DFT results

- MgAgGa2 in I4/mmm: r²SCAN n(Ag 4d) per atom summed over filled states 9.8, band center ε_4d − EF of occupied Ag states -5.42 eV, n(Ga 4s) per atom summed over filled states 1.4, band center ε_4s − EF of occupied Ga states -5.81 eV, n(Ga 4p) per atom summed over filled states 2.4, band center ε_4p − EF of occupied Ga states -3.56 eV